Computed values

the aqueous cleavage of the Si-C bond of Si(OH)3-CH2SiH3 (a cluster model of SiC or SiCO) by OH⁻ with N(CH3)4⁺, 3 further explicit waters, etchant at 1 mol/L, its parts already together, associative path | ωB97M-V/C-PCM//B3LYP-D4 (remark: this method missed its lab check; the change with temperature is unreliable) | per-bond log10 TST rate (rate in s⁻¹) for 1 M preassociated etchant at T = 80 °C -2.3
wet-etch step in which aqueous OH⁻ breaks the Ge-H bond of SiGe (modeled as the cluster GeH(SiH3)F-H), 3 added explicit waters, c(etchant) = 1 mol/L, along the associative path | ωB97M-V/C-PCM//B3LYP-D4 (remark: this method missed its lab check; the change with temperature is unreliable; ωB97M-V's barriers for Ge and SiGe are far above those from measured etch rates) | common logarithm of the transition-state theory (TST) rate per bond per second in 1 molar etchant at 80 °C -2.6
the aqueous cleavage of the Si-H bond of Si(OSiH3)2(SiH3)-H (a cluster model of silicon's native oxide) by HF2⁻, 3 further explicit waters, etchant at 1 mol/L, associative path | LC-ωPBE-D3(BJ)/SMD//B3LYP-D4 (remark: this method missed its lab check; the change with temperature is unreliable; a lower path may exist) | common logarithm of the transition-state theory (TST) rate per bond per second in 1 molar etchant at 80 °C -3.3
solution-phase oxidation by ClO⁻ of the Si–Si linkage in SiH(SiH3)2–SiH3 (a cluster mimicking silicon, with water as solvent), 3 extra explicit waters, c(etchant) = 1 mol/L, oxidation in one step | r2SCAN-D4/SMD//B3LYP-D4 (remark: this method missed its lab check; the change with temperature is unreliable) | common logarithm of the transition-state theory (TST) rate per bond per second in 1 molar etchant at 80 °C 5.7
the aqueous cleavage of the Al-O bond of Al(OH)2(H2O)-OAl(OH)2(H2O) (a cluster model of Al2O3) by H3PO4, 3 further explicit waters, etchant at 1 mol/L, a path on which the metal first binds the new group | PBE0-D3(BJ)/SMD//B3LYP-D4 (remark: this method missed its lab check; the change with temperature is unreliable; the metal has fewer neighbors than in many solids, so may react far more easily than its film; the metal may hold too few waters; ωB97M-V's barriers on metals are below measured ones; forms with a further bridge, which can be much lower, were left out) | common logarithm of the transition-state theory (TST) rate per bond per second in 1 molar etchant at 80 °C 6.0 | common logarithm of the transition-state theory (TST) rate per bond per second in 1 molar etchant at 160 °C 7.3
aqueous cleavage of the Si-O bond of Si(OH)-O at a bridgehead of the cage Si(OSiH2O)3SiH (a cluster model of SiO2) by HF with H3O⁺, 3 extra explicit H2O, [preassociated etchant] = 1 M, associative mechanism | LC-ωPBE-D3(BJ)/SMD//B3LYP-D4 (remark: this method missed its lab check; the change with temperature is unreliable) | per-bond log10 TST rate (rate in s⁻¹) for 1 M preassociated etchant at T = 80 °C 0.1
aqueous acid attack by H3O⁺ on cluster-modeled Ta2O5 (TaO(OH)2-OTaO(OH)2) with hydrolytic Ta-O bond rupture, no further explicit waters, etchant at 1 mol/L, hydrolysis | LC-ωPBE-D3(BJ)/SMD//B3LYP-D4 (remark: this method missed its lab check; the change with temperature is unreliable; the metal has fewer neighbors than in many solids, so may react far more easily than its film; the metal may hold too few waters; with so few waters the separated reactants lie too high, so the etchant seems too reactive; ωB97M-V's barriers on metals are below measured ones; forms with a further bridge, which can be much lower, were left out) | common logarithm of the transition-state theory (TST) rate per bond per second in 1 molar etchant at 80 °C 3.8 | common logarithm of the transition-state theory (TST) rate per bond per second in 1 molar etchant at 160 °C 5.4
aqueous silicon nitride etch step in which water breaks the Si-N bond of the model cluster SiF3-NHSiH3 with the help of F⁻, 3 added explicit waters, c(etchant) = 1 mol/L, along the associative path | r2SCAN-D4/SMD//B3LYP-D4 (remark: this method missed its lab check; the change with temperature is unreliable; another path, with a much lower barrier, may be taken instead; ωB97M-V's Si-N barriers are far below those from measured etch rates) | common logarithm of the transition-state theory (TST) rate per bond per second in 1 molar etchant at 80 °C 3.1
the aqueous oxidation of the Si-H bond of Si(OSiH3)3-H (a cluster model of silicon's native oxide) by H2O2 with HCl, 3 further explicit waters, etchant at 1 mol/L, its parts already together, multistep oxidation | LC-ωPBE-D3(BJ)/SMD//B3LYP-D4 (remark: this method missed its lab check; the change with temperature is unreliable) | per-bond log10 TST rate (rate in s⁻¹) for 1 M preassociated etchant at T = 80 °C -9.2
aqueous cleavage of the Si-O bond of Si(CH(CH3)2)(OH)2-OSiH3 (a cluster model of a low-k film or a silane's monolayer) by F⁻, 3 added explicit waters, c(etchant) = 1 mol/L, along the associative path | LC-ωPBE-D3(BJ)/SMD//B3LYP-D4 (remark: this method missed its lab check; the change with temperature is unreliable) | common logarithm of the transition-state theory (TST) rate per bond per second in 1 molar etchant at 80 °C -1.3
the aqueous cleavage of the Si-N bond of Si(NH2)3-NHSi(OH)3 (a cluster model of silicon nitride) by acid hydrolysis with H3O⁺, 3 further explicit waters, etchant at 1 mol/L, associative path | ωB97M-V/C-PCM//B3LYP-D4 (remark: this method missed its lab check; the change with temperature is unreliable; probably overstates the barrier, as another protonated group would leave first; ωB97M-V's Si-N barriers are far below those from measured etch rates) | common logarithm of the transition-state theory (TST) rate per bond per second in 1 molar etchant at 80 °C 0.3 | common logarithm of the transition-state theory (TST) rate per bond per second in 1 molar etchant at 160 °C 2.5
H3PO4-aided reaction of Si(OH)3-NHSi(OH)3 (SiN cluster model) with liquid water to break the Si-N bond, 3 added explicit waters, c(etchant) = 1 mol/L, along the associative path | r2SCAN-D4/SMD//B3LYP-D4 (remark: this method missed its lab check; the change with temperature is unreliable; ωB97M-V's Si-N barriers are far below those from measured etch rates) | common logarithm of the transition-state theory (TST) rate per bond per second in 1 molar etchant at 80 °C 5.6 | common logarithm of the transition-state theory (TST) rate per bond per second in 1 molar etchant at 160 °C 4.7